Simulation summary

| compound | symmetry | theory | remark | net magnetization [Bohr magnetons per atom] |
|---|---|---|---|---|
| Sr2CdAs2 | Cmc21 | r2SCANh | - | 0.0 |
| Ga24TaB7N32 | P1 | HSE06 | - | 0.0 |
| BiRu2O6 | P-31m | r2SCAN+rVV10 | - | 0.0 |
| Rb6C32Te9 | Pmm2 | r2SCAN+rVV10 | - | 0.0 |
| TiW2O5(PO4)2 | P21 | r2SCAN+U | - | 0.0 |
| Sc2ZrO5 | Cmcm | r2SCAN | - | 0.0 |
| RbAuTi2Nb2O10 | P21/m | r2SCAN | - | 0.0 |
| BiSbS3 | Pnma | HSE06+D3 | - | 0.0 |
| Ba3NTe | P63/mmc | r2SCAN | the magnetic order is undecided | 0.1 |
| Zn3PdO4 | P42/mmc | r2SCAN | - | 0.0 |
| BaScZr2N4 | R-3m | r2SCAN | - | 0.0 |
| Lu7Pt16Cu7BeAl | Imm2 | r2SCAN | - | 0.0 |